Computed values

Crystal & Symmetry & System & Functional & Calculated minimum direct energy gap [eV] \\
\hline
Pb8SeTe7 & C2/m & - & DFT (LDA) & 0.486 \\
Rb-Au compound RbAu & #221 & on the lattice of CsAu & DFT-HSE06 & 2.422 \\